Calculated properties

When wz-AlN:B,Gd with 16.7% B and 16.7% Gd as percentages of all cation sites (zero stress, one Al$_{32}$B$_8$Gd$_8$N$_{48}$ special quasirandom structure (SQS)) is calculated with LDA (remark: the same calculation in r2SCAN+rVV10 missed its lab check), the thickness-mode electromechanical coupling coefficient kt² is 9.1 %.
When the loss of one H atom from adsorbed CH$_3$CO to the Co(0001) surface, leaving CH$_2$CO* and H* is calculated with RPBE//rev-vdW-DF2, the reaction barrier measured from the adsorbed reactant is 0.87 eV.
We ran RPBE ΔSCF on r2SCAN+rVV10 geometries on a surface Al atom (bonded to 6 Ni and 4 Al, and to Zn of the adsorbate; level with the adsorbate-free surface's top heavy atom) beside reacted ZnMe2 (split into CH3Zn (on Al and Ni) and CH3 (on Al and Ni)) on clean (110) surface of NiAl (surface coverage 1.08 nm⁻²) (remark: its lab check passed, but had no case like this; its calibration, in a metal, may not carry over; other products may be lower) and found that its Al 2p3/2 BE (vs. E$_F$, one-point calibration to experiment) is 72.38 eV.
We ran LDA on a parallel bilayer of WSe2 sliding from AbA BcB to AbA CaC stacking (at +2% biaxial strain, sites lettered from the bottom, anions in capitals) (remark: not checked against measurements) and found that its C$_{11}$ (2D, monolayer) is 114.5 N/m and its C$_{12}$ (2D, monolayer) is 20.9 N/m.
When CH$_2$CH_ads → C$_2$H$_2$_ads + H_ads on silicon-terminated NbSi$_2$(10-12) is calculated with RPBE//rev-vdW-DF2 (remark: not checked against measurements), the reaction energy for separately adsorbed reactants and products is -0.02 eV.
We ran r²SCAN on interstitial hydrogen in amorphous indium gallium zinc oxide (In:Ga:Zn = 4:2:3) (H attached to In (2.01 Å) and a second In (2.18 Å), 1.86 Å from the closest O, charge state q = 0) (remark: a learned potential made the glass) and found that its Q$_B$(H) is -0.12 e.
When the reaction N-H* + MoCl5 → N-MoCl4* + HCl at a full inhibitor layer of benzenethiol (bound by PhSH + NH2* → C6H5S* + NH3; 3.4 per nm²), less one molecule per cell, on a-Si$_3$N$_4$ surface bearing 4.3 NH$_2$ groups and 4.3 NH groups per nm² (surface cell area 1.16 nm², p = 10 Pa) is calculated with transition-state theory on optB88-vdW//r2SCAN+rVV10 (remark: not checked against measurements; from a constrained structure, not a true saddle; its edge-sharing tetrahedra may be unusually reactive; one patch of a glass that a learned potential made; the slab has a lower form; with estimated vibrations), the Arrhenius activation energy E$_a$ with the adsorbed state as initial state, T = 400 °C is 0.53 eV, the log10(k/s⁻¹) from the adsorbed state at 400 °C is 9.2 and the log10 of the reaction probability at 400 °C is -0.2.
When H(ads) on Mo(110) predosed with Cl to 8.0 atoms per nm² (slab area 1.12 × 10⁻¹⁴ cm² per cell) is calculated with r2SCAN+rVV10//rev-vdW-DF2 (remark: the same calculation in rev-vdW-DF2 missed its lab check on clean surfaces), the formation energy referenced to gas-phase H$_2$ is -0.56 eV and the change in adsorption energy relative to the clean surface (positive = weaker binding) is 0.25 eV.